Calculated properties

Formula; Space group; Functional; Remark; E_mix (ref. SiS2 and SiTe2, both Ibam) [meV/atom]
SiTeS; C2; rev-vdW-DF2; doubtful: the cell and its end members may not have kept one structure; 34.01